MoCl4/SiH4 thermal ALD process for MoSi2 on Si-terminated hexagonal MoSi2(10-11), doses: 10 Pa for 2 s then 100 Pa for 10 s, with 5 s purges by a mean-field microkinetic model on rev-vdW-DF2 (worse than guessing on published processes) (remark: this model missed its lab check; some by-products' volatility is assumed; saturation is unsure, as dense layers rebuild the surface; self-limited growth; the amount may depend on the film's assumed reach) → net Mo deposition per ALD cycle at 300 °C 14 atoms/nm², net Si deposition per ALD cycle at 300 °C 27 atoms/nm², net Mo deposition per ALD cycle at 400 °C 16 atoms/nm², net Si deposition per ALD cycle at 400 °C 32 atoms/nm²